Calculated properties

rhombohedral MgCo4Ga3 (space group R-3m) | PBEsol | C33 343.6 GPa | C44 85.78 GPa | VRH Poisson's ratio 0.264 | polycrystalline longitudinal elastic wave velocity v_l 6.076 km/s | aggregate shear-wave velocity V_S 3.441 km/s | Θ_D (elastic) 501.5 K
tetragonal YTi2Co2 (space group I4/mmm) | PBEsol | C33 178.5 GPa | C44 38.46 GPa | VRH Poisson's ratio 0.360 | polycrystalline longitudinal elastic wave velocity v_l 5.491 km/s | aggregate shear-wave velocity V_S 2.570 km/s | Θ_D (elastic) 339.6 K
KLiZnTe2 (space group I-4m2) | PBEsol | C33 39.53 GPa | C44 6.61 GPa | VRH Poisson's ratio 0.295 | polycrystalline longitudinal elastic wave velocity v_l 2.949 km/s | aggregate shear-wave velocity V_S 1.590 km/s | Θ_D (elastic) 174.9 K
rhombohedral Mo3N2 (space group R-3m) | PBEsol | C33 698.2 GPa | C44 143.4 GPa | VRH Poisson's ratio 0.300 | polycrystalline longitudinal elastic wave velocity v_l 7.671 km/s | aggregate shear-wave velocity V_S 4.101 km/s | Θ_D (elastic) 613.0 K
tetragonal V2MoAl (space group P42/mmc) | PBEsol | C33 289.4 GPa | C44 46.20 GPa | VRH Poisson's ratio 0.360
ZrCoGe (space group P4/nmm) | vdW-DF2 | C33 237.3 GPa | C44 56.43 GPa | VRH Poisson's ratio 0.274 | polycrystalline longitudinal elastic wave velocity v_l 5.361 km/s | aggregate shear-wave velocity V_S 2.990 km/s | Θ_D (elastic) 386.1 K
RuCo2PtAl4 (space group R-3m) | r2SCAN | C33 376.4 GPa | C44 96.78 GPa | VRH Poisson's ratio 0.279 | polycrystalline longitudinal elastic wave velocity v_l 6.341 km/s | aggregate shear-wave velocity V_S 3.509 km/s | Θ_D (elastic) 500.9 K
CsLiCdSe2 (space group I-4m2) | PBEsol | C33 35.86 GPa | C44 13.05 GPa | VRH Poisson's ratio 0.244 | polycrystalline longitudinal elastic wave velocity v_l 3.009 km/s | aggregate shear-wave velocity V_S 1.750 km/s | Θ_D (elastic) 191.4 K
tetragonal TiVZn4 (space group P4/mmm) | PBEsol | C33 152.0 GPa | C44 110.2 GPa | VRH Poisson's ratio 0.308 | polycrystalline longitudinal elastic wave velocity v_l 5.260 km/s | aggregate shear-wave velocity V_S 2.769 km/s | Θ_D (elastic) 384.4 K
tetragonal Zr2MnRh (space group P4/mmm) | r2SCAN | C33 309.0 GPa | C44 55.13 GPa | VRH Poisson's ratio 0.318 | polycrystalline longitudinal elastic wave velocity v_l 5.607 km/s | aggregate shear-wave velocity V_S 2.897 km/s | Θ_D (elastic) 377.3 K
tetragonal AgAl5Se8 (space group P-42m) | r2SCAN | C33 47.63 GPa | C44 17.93 GPa | VRH Poisson's ratio 0.285 | polycrystalline longitudinal elastic wave velocity v_l 3.954 km/s | aggregate shear-wave velocity V_S 2.169 km/s | Θ_D (elastic) 246.3 K
tetragonal HfNbAg (space group P4/nmm) | PBEsol | C33 206.7 GPa | C44 65.00 GPa | VRH Poisson's ratio 0.321 | polycrystalline longitudinal elastic wave velocity v_l 4.423 km/s | aggregate shear-wave velocity V_S 2.273 km/s | Θ_D (elastic) 287.4 K
Ta3Nb4C2N5 (space group P3m1) | PBEsol | C33 824.0 GPa | C44 192.9 GPa | VRH Poisson's ratio 0.235
tetragonal SrIr2SnSb (space group P4/nmm) | PBEsol | C33 196.3 GPa | C44 44.26 GPa | VRH Poisson's ratio 0.356
YNi6Ge6 (space group P6/mmm) | PBEsol | C33 368.0 GPa | C44 65.94 GPa | VRH Poisson's ratio 0.303 | polycrystalline longitudinal elastic wave velocity v_l 5.487 km/s | aggregate shear-wave velocity V_S 2.914 km/s | Θ_D (elastic) 407.6 K
hexagonal La2Cu6P3 (space group P-62m) | PBEsol | C33 214.6 GPa | C44 62.57 GPa | VRH Poisson's ratio 0.286 | polycrystalline longitudinal elastic wave velocity v_l 5.270 km/s | aggregate shear-wave velocity V_S 2.884 km/s | Θ_D (elastic) 381.0 K